DFT results

PET-MAD-S 1.6 (machine-learned potential) run on InGa₂AsSb₂ [I-4m2] finished: elastic constant C44 = 35.53 GPa, Poisson's ratio (Hill average) = 0.266, Vickers hardness (empirical estimate) = 4.184 GPa, longitudinal speed of sound in a polycrystal = 3.966 km/s, transverse speed of sound in a polycrystal = 2.240 km/s, elastic Debye temperature = 242.3 K
WC run on BaSrSc₂Te₆ [Cm] finished: calculated band gap = 1.12 eV
HISS+SOC run on LaPtNiSi [R3m], on the lattice of LaPtNiAl finished: density of states within about 0.2 eV of the Fermi level = 0.384 states/eV per atom, mean Fermi velocity = 7.066 10⁵ m/s
HSE06 run on Ag₂SiS₃ [C2/c] finished: calculated smallest direct gap = 2.155 eV
r²SCAN run on Ba₂IrCu [R3m], under 1 GPa finished: change in volume = -4.536 %
r²SCAN+rVV10 run on 1T-SnSe₂ [P-3m1] finished: calculated smallest direct gap = 1.445 eV; vs experiment: smallest direct gap 1.97 eV (CdI2 type, single crystal, 77 K, allowed direct transitions, optical absorption edge)
HSE06 run on Mo₂AlNi [Cmmm] finished: calculated band gap = 0.00 eV
HSE12s run on Au₃Al [R-3m] finished: calculated band gap = 0.00 eV
MACE-MPA-0 (machine-learned potential) run on ScY₂AlN₄ [I-4] finished: lowest optical phonon at the zone centre (negative if imaginary) = 144.2 cm⁻¹
GGA-PBEsol run on Ga2Al4P3As3 [P-4m2] finished: lowest optical phonon at the zone centre (negative if imaginary) = 63.00 cm⁻¹
AM05 run on LiNbO3-type ZnPbO₃ finished: formation energy = -1.03 eV/atom
GGA-PBEsol run on Ca₂ZnO₃ [Immm] finished: mean electron effective mass = 0.60 m_e